Calculated properties

[B2GP-PLYP-D3(BJ)//ωB97X-D3(BJ)] the gas-phase dissociation SrI2 → SrI + I (remark: not checked against measurements): BDE(0 K) = 3.57 eV
[optB88-vdW//rev-vdW-DF2] reaction Ru(C2H5)(Cp)* → Ru(C2H5)* + (Cp)* on Ru(10-11) (remark: this method puts whole depositions too far uphill): reaction energy for separately adsorbed reactants and products = -0.67 eV
[RPBE//r²SCAN+rVV10] clean Cu(111), reaction SiH2(NEt2)2 → C8H21N2Si* + H* (by C-H scission; SiH2(NEt2)2 = bis(diethylamino)silane), A = 1.48 nm² per cell (remark: r2SCAN+rVV10 missed its lab check on barriers): reaction barrier from the adsorbed state = 0.88 eV, transition-state energy relative to the separated reactants = 1.75 eV
[r²SCAN] peroxy linkage formed by self-trapped holes (charge state +2) in an amorphous oxide of In and Ga in the atomic ratio 1:1, in a few-Å radius around an O site at the VB edge (original nearest neighbors Ga 1.85 Å, In 2.06 Å, In 2.16 Å), EF at the CB edge, perfect film as reference (remark: a learned potential made the glass; not checked against measurements, and a related check on crystals missed; one site in one model): formation energy in charge state +2 = 2.95 eV
[r²SCAN ΔSCF on r²SCAN+rVV10 geometries] Si(100)-(2×1), with one OH and one H on each dimer, and every OH on the same side of the row, O atom (in ClMoO2; bonded to Mo; one of 2 alike) of the adsorbed product of the step O-H* + MoO2Cl2 → O-MoO2Cl* + HCl, coverage 0.85 per nm² (remark: not checked against measurements; the product may have lower forms): initial-state part of BE(O 1s) − BE(1s of Mo-bonded O in MoO2Cl2 gas) = -1.04 eV
[rev-vdW-DF2] reaction Mo(PhEt)* → Mo(cyclo[C(CHCH3)CHCHCHCHCH])* + H* on Mo(110), PhEt: ethylbenzene (remark: this method puts whole depositions too far uphill): reaction energy for separately adsorbed reactants and products = -0.53 eV
[ωB97M-V/C-PCM//B3LYP-D4 with no outer waters and a literature proton hydration energy] the aqueous equilibrium [Bi(OH)2(H2O)4]⁺ ⇌ [Bi(OH)3] + 3 H2O + H⁺ (remark: the same calculation in ωB97M-V/SMD missed its lab check): pK_a at 25 °C = 0.3
[LDA] monoclinic HfO2, space group P21/c, doped with scandium (12.5% of cation sites) and containing 3.12% compensating oxygen vacancies, εxx = εyy = -2% referred to the polar phase's (001) plane, this phase's own lowest-energy orientation, one SQS realization, Hf28Sc4O62 (remark: not checked against measurements): ⟨ε^S⟩, static relative permittivity = 16.2, ε⊥ at constant strain (long axis ∥ film normal, twofold axis in the film plane) = 14.5, ε∞ (mean) = 4.94, lowest principal static κ at fixed strain = 14.2, intermediate principal static dielectric constant at constant strain = 17.0, highest principal component of the static clamped-strain permittivity = 17.5
[r²SCAN + T-matrix and Boltzmann transport] 3C-SiC (F-43m), Cd on C's site, charge +4, no free-carrier scattering, 1e20 defects/cm³ (remark: this method missed its lab check on dopants that give free carriers; the defect's scattering is probably a little low): phonon thermal conductivity at 200 K = 196 W/mK, phonon thermal conductivity at 400 K = 133 W/mK, phonon thermal conductivity at 600 K = 100 W/mK
[r²SCAN+rVV10] Sr on the Hf sublattice paired with a missing O atom at the 180° ferroelectric domain wall on (100) in polar orthorhombic (Pca2₁) HfO2, with the tetragonal pattern reversed and the polar layers in register, charge 0, defect at (0, 0, 0) and (0.25, -0.25, 0.25) of the non-polar parent's cell, 3-fold O site, one defect per 51 Å² of wall (remark: not checked against measurements; the wall slides freely from some places): Eb to the domain wall (positive if attractive) = 1.281 eV
[PBE0-D3(BJ)//ωB97X-D3(BJ)] the gas-phase dissociative ionization e⁻ + SO2Cl2 → SOCl2⁺ + O + 2 e⁻ (remark: not checked against measurements): Eth (thermochemical, 0 K) = 14.57 eV
[ωB97M(2)//PBE0-D3(BJ)] gas-phase reaction BCl2(OMe) → BCl2 + OMe (remark: not checked against measurements): bond dissociation energy at 298 K (as an enthalpy) = 570.7 kJ mol⁻¹
[r²SCAN+rVV10] boron-doped zinc blende Ga0.75Sc0.25N, 8.33 at.% on the cation sublattice, cell and ions relaxed to zero stress, single Ga32Sc12B4N48 SQS cell: average Bader charge of Ga = 1.62 e, average Bader charge of Sc = 1.88 e, average Bader charge of B = 2.23 e, average Bader charge of N = -1.74 e
[RPBE on r²SCAN+rVV10 geometries] tetragonal-phase (P4mm) BaTiO3(001) with RuO2-terminated SrRuO3(001) top and bottom contacts shorted together, 9 cation planes thick, ending in BaO, cubic perovskite SrRuO3 strained to fit the film, abrupt single-domain model, polarity named as it started (remark: not checked against measurements; the film is so thin that its interfaces distort its middle; the film lost most of its polarization as it relaxed): through-thickness electric field in the film (positive along P, negative against it) = -0.4 MV/cm
[ωB97M-V//ωB97X-D3(BJ)] fragmentation of gaseous BBr3⁺ to BBr2⁺ and a neutral Br atom (remark: not checked against measurements): dissociation energy (T = 0 K) = 0.89 eV
[r²SCAN+rVV10] W single atom on suspended monolayer h-BN with a single V_B defect (remark: this method missed its lab check): adsorption energy at the most stable site, relative to the isolated atom (positive = bound) = 10.47 eV, ETS (through-sheet penetration, free atom = 0) = -8.99 eV, energy relative to bulk W at its deepest site = -2.11 eV, transition-state energy for passing through the sheet, relative to bulk W = -0.63 eV, relative energy of the deepest site (zero: adatom on pristine sheet) = -10.13 eV, transition-state energy for passing through the sheet, relative to an adatom on the pristine sheet = -8.65 eV